When rhombohedral B$_2$N$_2$ScZr$_2$ [R$\bar{3}$m, No. 166] is calculated with PBEsol, the square-wire resistivity ρ (w = 8 nm, T = 300 K) is 27.0 μΩ cm. We ran PBEsol on rhombohedral Mg$_{12}$N$_3$Sc$_2$ [R$\bar{3}$m, No. 166] and found that its square-wire resistivity ρ (w = 8 nm, T = 300 K) is 14.1 μΩ cm. We ran PBEsol on trigonal C$_2$Y$_3$ [P$\bar{3}$m1, No. 164] and found that its square-wire resistivity ρ (w = 8 nm, T = 300 K) is 56.1 μΩ cm. When GeAsTe3 [P21/m] is calculated with PBEsol, the square-wire resistivity ρ (w = 8 nm, T = 300 K) is 73.3 μΩ cm. We ran PBEsol on cubic LaO$_8$Sr$_7$ [Fm$\bar{3}$m, No. 225] and found that its square-wire resistivity ρ (w = 8 nm, T = 300 K) is 73.2 μΩ cm. We ran PBEsol on tetragonal Al$_4$CuSc [P4/mmm, No. 123] and found that its square-wire resistivity ρ (w = 8 nm, T = 300 K) is 22.9 μΩ cm. We ran PBEsol on rhombohedral Ca$_2$LaN$_2$Na$_5$ [R$\bar{3}$m, No. 166] and found that its square-wire resistivity ρ (w = 8 nm, T = 300 K) is 17.6 μΩ cm. We ran PBEsol on orthorhombic As$_2$SeY$_3$ [Immm, No. 71] and found that its square-wire resistivity ρ (w = 8 nm, T = 300 K) is 30.5 μΩ cm. When orthorhombic La$_2$SnTe$_7$ [Cmmm, No. 65] is calculated with PBEsol, the square-wire resistivity ρ (w = 8 nm, T = 300 K) is 45.1 μΩ cm. We ran PBEsol on V2Au3N [P-3m1] and found that its square-wire resistivity ρ (w = 8 nm, T = 300 K) is 18.6 μΩ cm. We ran PBEsol on hexagonal BNi$_6$Si$_2$ [P$\bar{6}$2m, No. 189] and found that its square-wire resistivity ρ (w = 8 nm, T = 300 K) is 22.9 μΩ cm. When CaCu5-type YCu5 [P6/mmm] is calculated with PBEsol, the square-wire resistivity ρ (w = 8 nm, T = 300 K) is 11.2 μΩ cm.